Ca$_{3}$Ga$_{2}$Sn$_{2}$ intermetallic [C2/m, #12] by DFT (r2SCAN) => unscreened Drude ħω_p 3.18 eV, lowest principal unscreened plasma frequency 2.10 eV, lowest plasmon energy ħω_pl 12.46 eV, solar absorptivity of the opaque material 51 %, visible light transmission (VLT) through a 10 nm film 25 %, width of the photon-energy range with hyperbolic dispersion 0.33 eV
Ba2NiAs3 [Fmmm] by r2SCAN+rVV10 => unscreened Drude ħω_p 2.34 eV, lowest principal unscreened plasma frequency 1.09 eV, lowest plasmon energy ħω_pl 11.66 eV, solar absorptivity of the opaque material 57 %, visible light transmission (VLT) through a 10 nm film 36 %, width of the photon-energy range with hyperbolic dispersion 0.00 eV
TiTa$_{6}$Rh intermetallic [Amm2, #38] by DFT (r2SCAN) => unscreened Drude ħω_p 5.85 eV, lowest principal unscreened plasma frequency 5.68 eV, lowest plasmon energy ħω_pl 21.59 eV, plasmonic quality factor −ε$_{1}$/ε$_{2}$ at 633 nm 0.27, solar absorptivity of the opaque material 35 %, visible light transmission (VLT) through a 10 nm film 21 %
ZrNi5B2 [Immm] by DFT (r2SCAN) => unscreened Drude ħω_p 4.02 eV, lowest principal unscreened plasma frequency 3.00 eV, lowest plasmon energy ħω_pl 10.02 eV, plasmonic quality factor −ε$_{1}$/ε$_{2}$ at 633 nm 0.27, solar absorptivity of the opaque material 35 %, visible light transmission (VLT) through a 10 nm film 19 %